tetragonal O3SrTi, rhodium replacing titanium, charge +1, spin 1, about C1 symmetry, nucleus: Rh with 6 O at 1.86 to 1.99 Å, part of the defect and with the most spin by PBEsol on HSE06 geometries (remark: some of the distortion may be the host's own) -> net unpaired spin inside the atomic Voronoi polyhedron 0.965 electrons